DFT results

compound; case; functional; lattice constant a [Å]; density [g/cm³]; mean distance to the nearest neighbour [Å]; shortest distance from Pt to its first shell of neighbours [Å]; longest distance from Pt to its first shell of neighbours [Å]; mean transverse strain [%]; measured
FeSi-type AlPt; +1.2% uniaxial strain along [111]; r2SCAN meta-GGA; 4.886; 12.65; 2.601; 2.598; 2.654; -0.380; "unstrained AlPt (cubic, P213): a = 4.85 Å; unstrained AlPt (P213): density = 12.8 g/cm³ (X-ray)"